Computed values

CsScMo2O8 [P-3m1], +0.5% uniaxial strain along [1-100]
functional: DFT (r2SCAN)
average volume per atom: 19.9 Å^3/atom

YSc2BN4 [Cm], at 6 GPa
functional: DFT (PBEsol)
average volume per atom: 11.0 Å^3/atom